First-principles data

When Er3GaS6 (space group Cmc2_1) (T = 600 K) is calculated with DFT-r2SCAN, the frequency ω at which the normalized cumulative κ_L of 100 nm grains reaches 50% is 43 cm⁻¹ and the frequency ω at which the normalized cumulative κ_L of 100 nm grains reaches 90% is 112 cm⁻¹.
When PbTiO3 (space group Imma) is calculated with DFT-r2SCAN (remark: has imaginary modes), the frequency of the most unstable phonon mode is -171 cm⁻¹ and the ω_max is 802 cm⁻¹.